Calculated properties

When a (010)-oriented Sc6BiSe3 surface (space group P2_1/m) (film 5.8 angstroms in thickness) is calculated with GGA-PBEsol, the mean nearest-neighbour (NN) spacing is 2.699 Å, the distance between the top and bottom atomic planes of the slab is 5.271 Å and the minimum interatomic distance is 2.551 Å. We ran r²SCAN on the (001) surface of ZrTiSn (space group P4/nmm) (7.7 Å film) and found that its mean nearest-neighbour (NN) spacing is 2.848 Å, its distance between the top and bottom atomic planes of the slab is 4.583 Å and its minimum interatomic distance is 2.848 Å. We ran HSE on a (100)-oriented Cd3Zn2S2Te3 surface (space group Imm2) (film 4.3 angstroms in thickness) and found that its mean nearest-neighbour (NN) spacing is 2.508 Å, its distance between the top and bottom atomic planes of the slab is 3.965 Å and its minimum interatomic distance is 2.249 Å. We ran GGA-PBEsol on a (100)-oriented film of HfNbAg (approx. thickness 8 Å, Cu instead of the outermost Ag) and found that its mean nearest-neighbour (NN) spacing is 2.724 Å, its distance between the outermost atomic planes is 6.471 Å and its nearest-neighbour separation between a substitutional atom and the host film is 2.652 Å.